First-principles data

[r2SCAN with a full core hole] non-crystalline InGaZnO4 formed by cooling at 270 kelvin per picosecond, O atom (neighbours Zn at 1.89 Å (which has 4 O), Zn at 1.94 Å (4 O), Zn at 2.12 Å (5 O), In at 2.14 Å (5 O)), defect-free, quenched sample 4, 1 eV broadening, energy scale calibrated to ZnO's measured peak (remark: not checked against measurements; a learned potential made the glass): O K-edge absorption cross section at the 1st of 2 peaks = 0.74 Mb, O K-edge XAS peak cross-section (peak 2 of 2) = 0.95 Mb
[r2SCAN with half a core hole] amorphous indium gallium zinc oxide with an atomic ratio of In:Ga:Zn = 1:1:4, O atom (of a hydroxyl; neighbours Ga at 1.99 Å (which has 5 O), Zn at 2.01 Å (4 O), Zn at 2.18 Å (5 O); H at 0.979 Å; 0.98 Å from the defect) at interstitial H (charge +1; as a hydroxyl; nearest metals Zn at 2.4 Å, Ga at 2.5 Å, Zn at 2.7 Å, Zn at 2.7 Å and Zn at 2.7 Å), 1 eV broadening, energy scale calibrated to ZnO's measured peak (remark: not checked against measurements; a learned potential made the glass; includes a lasting rearrangement of the glass): O K-edge absorption cross section at the 1st of 2 peaks = 0.91 Mb, O K-edge XAS peak cross-section (peak 2 of 2) = 1.29 Mb
[r2SCAN with a full core hole] amorphous indium zinc oxide with an atomic In:Zn ratio of 1:3, O atom (neighbours Zn at 1.95 Å (which has 4 O), Zn at 2.12 Å (4 O), In at 2.13 Å (5 O), In at 2.15 Å (5 O)), defect-free, quenched sample 3, 1 eV broadening, energy scale calibrated to ZnO's measured peak (remark: not checked against measurements; a learned potential made the glass): O K-edge absorption cross section at the 1st of 3 peaks = 0.78 Mb, O K-edge XAS peak cross-section (peak 2 of 3) = 0.92 Mb, σ_abs at the 3rd of 3 O K-edge peaks = 0.98 Mb
[r2SCAN with a full core hole] amorphous indium gallium zinc oxide with an atomic ratio of In:Ga:Zn = 1:2:1, O atom (neighbours In at 2.05 Å (which has 5 O), In at 2.11 Å (5 O), In at 2.14 Å (4 O); 3.02 Å from the defect) at an O vacancy (charge 0; the missing O was bonded to 1 In and 2 Ga; nearest metals In at 1.6 Å, Ga at 1.7 Å, Ga at 2.9 Å, In at 3.1 Å and Zn at 3.4 Å), 1 eV broadening, energy scale calibrated to ZnO's measured peak (remark: not checked against measurements; a learned potential made the glass; includes a lasting rearrangement of the glass): O K-edge absorption cross section at the 1st of 4 peaks = 1.09 Mb, O K-edge XAS peak cross-section (peak 2 of 4) = 0.56 Mb, σ_abs at the 3rd of 4 O K-edge peaks = 0.69 Mb, photoabsorption cross-section σ at O K-edge peak 4 of 4 = 0.71 Mb
[LAK with a full core hole on r2SCAN geometries] amorphous In-Ga-Zn oxide (In:Ga:Zn = 1:1:2), O atom (neighbours Ga at 1.83 Å (which has 4 O), Zn at 1.92 Å (4 O), Zn at 1.95 Å (4 O)), defect-free, quenched sample 4, 1 eV broadening, energy scale calibrated to ZnO's measured peak (remark: not checked against measurements; a learned potential made the glass): peak photoabsorption cross section in the single-peaked O K-edge spectrum = 1.00 Mb
[r2SCAN with half a core hole] amorphous indium gallium zinc oxide with an atomic ratio of In:Ga:Zn = 2:1:2, O atom (neighbours Ga at 1.87 Å (which has 4 O), Ga at 1.97 Å (4 O), Zn at 2.05 Å (6 O), Zn at 2.06 Å (4 O)), defect-free, quenched sample 3, 1 eV broadening, energy scale calibrated to ZnO's measured peak (remark: not checked against measurements; a learned potential made the glass): O K-edge absorption cross section at the 1st of 3 peaks = 1.64 Mb, O K-edge XAS peak cross-section (peak 2 of 3) = 1.32 Mb, σ_abs at the 3rd of 3 O K-edge peaks = 0.47 Mb
[r2SCAN with a full core hole] am-In2O3, O atom (neighbours In at 2.07 Å (which has 5 O), In at 2.08 Å (6 O), In at 2.09 Å (5 O)), defect-free, quenched sample 2, 1 eV broadening, energy scale calibrated to ZnO's measured peak (remark: not checked against measurements; a learned potential made the glass): O K-edge absorption cross section at the 1st of 2 peaks = 0.96 Mb, O K-edge XAS peak cross-section (peak 2 of 2) = 0.86 Mb
[r2SCAN with half a core hole] amorphous indium gallium zinc oxide with an atomic ratio of In:Ga:Zn = 4:2:3, O atom (neighbours Ga at 1.79 Å (which has 4 O), Zn at 2.03 Å (4 O), In at 2.06 Å (5 O); 2.32 Å from the defect) at an O vacancy (charge +2; the missing O was bonded to 2 In, 1 Ga and 1 Zn; nearest metals Ga at 2.1 Å, In at 2.4 Å, In at 2.5 Å, Zn at 2.7 Å and In at 3.0 Å), 1 eV broadening, energy scale calibrated to ZnO's measured peak (remark: not checked against measurements; a learned potential made the glass): O K-edge absorption cross section at the 1st of 2 peaks = 1.38 Mb, O K-edge XAS peak cross-section (peak 2 of 2) = 0.48 Mb